r2SCAN+rVV10 gives AsH3 on chlorinated monoclinic HfO2(-111) with 2.3 terminal and 6.9 bridging Cl per nm² (undissociated, 0.76 molecules/nm²) (remark: not checked against measurements) an adsorption energy (negative if bound) of -0.22 eV.

rev-vdW-DF2 gives NMe3 adsorbed on TiN(111), with a full layer of O in the places of the next N, and H on one O in three (undissociated, 1.08 molecules/nm²) (remark: not checked against measurements; an idealized termination) an adsorption energy (negative if bound) of -1.10 eV.

rev-vdW-DF2 predicts that Ni(iPr-amd)2 adsorbed on Ni/Si-terminated NiSi(111) precovered with 2.6 Si per nm² (1.54 nm² cell, iPr-amd: N,N'-diisopropylacetamidinate) (remark: this method missed its lab check on clean surfaces; the surface itself rearranges; the layer rearranges into a higher form than its reference, and a lower one may exist) has an adsorption energy (negative if bound) of -3.38 eV.

r2SCAN+rVV10//rev-vdW-DF2 gives AlH(CH3)F on the Al-terminated (100) surface of RuAl (remark: the same calculation in rev-vdW-DF2 missed its lab check) an adsorption energy (negative if bound) of -2.64 eV and a formation energy (against Al(s), CH4(g), HF(g) and H2(g)) of -2.81 eV.

r2SCAN+rVV10//rev-vdW-DF2 gives Al(CH3)3 adsorbed on Cu(111) (remark: the same calculation in rev-vdW-DF2 missed its lab check) an adsorption energy (negative if bound) of -1.11 eV and a formation energy (against Al(s), CH4(g) and H2(g)) of 1.07 eV.

optB88-vdW//rev-vdW-DF2 predicts that Mo(C6H6)2 adsorbed on Mo(110) (remark: the same calculation in rev-vdW-DF2 missed its lab check) has an adsorption energy (negative if bound) of -1.88 eV and a formation energy (against Mo(s), CH4(g) and H2(g)) of 12.27 eV.

HSE06-D3//r2SCAN+rVV10 gives HF on OH/H-terminated Si(100)-(2×1), one of each per dimer, with the OH groups all on one side of the dimer row (undissociated, 0.85 molecules/nm²) (remark: not checked against measurements) an adsorption energy (negative if bound) of -0.69 eV.

optB88-vdW//rev-vdW-DF2 predicts that N2(ads) on TiSi(210) (Si-term., b < c < a) (remark: the same calculation in rev-vdW-DF2 missed its lab check) has an adsorption energy (negative if bound) of -0.71 eV and a formation energy (against NH3(g) and H2(g)) of 0.84 eV.

RPA+rSE@PBEsol//r2SCAN+rVV10 gives SiH3(NMe2) adsorbed on hydroxylated monoclinic ZrO2(-111), with 4.5 bridging OH per nm² (undissociated, 0.75 molecules/nm²) (remark: not checked against measurements; a bond of the surface opens) an adsorption energy (negative if bound) of -1.66 eV.

HSE06-D3//r2SCAN+rVV10 predicts that tetrahydrofuran adsorbed on α-cristobalite SiO2(101) with 4.9 single silanols per nm² (coverage 0.61 per nm², intact) (remark: the same calculation in r2SCAN+rVV10 missed its lab check) has an adsorption energy (negative if bound) of -0.83 eV.

rev-vdW-DF2//r2SCAN+rVV10 gives O2 on hydroxylated bixbyite In2O3(111) with 3.4 bridging OH per nm² (undissociated, 0.56 molecules/nm²) (remark: not checked against measurements) an adsorption energy (negative if bound) of -0.15 eV.

RPBE-D3//r2SCAN+rVV10 gives CF adsorbed on clean Ge(100)-(2×2), primitive cell, buckled dimers (undissociated, 0.78 molecules/nm²) (remark: the same calculation in r2SCAN+rVV10 missed its lab check; at best metastable, as a reacted form is lower in r2SCAN+rVV10) an adsorption energy (negative if bound) of -2.27 eV.